DFT results

1. Ag1 Al1 Na1 S4 Tl1 [No. 82]: mBJ reciprocal of the direction-averaged inverse hole effective mass 1.815 m₀